formula, symmetry, system, functional, remark, ⁴⁷Ti Fermi contact term a_iso [MHz], dipolar hyperfine constant T for ⁴⁷Ti (A∥ = a_iso + 2T) [MHz]
anatase titanium(IV) oxide, #141, "substitutional manganese on the titanium site, charge -1, spin 2, about D2d symmetry, nucleus: Ti with 6 O at 1.92 to 2.02 Å, 3.02 Å from the atom with the most spin, mean of 4 alike", hybrid DFT (HSE06), hardly checked against measurements for such a metal, -0.73, -0.20